Computed values

At the a photodiode's simulation (drift-diffusion, with HSE06's gap and AMSET on r2SCAN+U's bands) level, AgCoO2 (P63/mmc) shows a bandwidth-efficiency product of 0.00 GHz and a quantum efficiency η at λ = 530 nm of 0.00 %.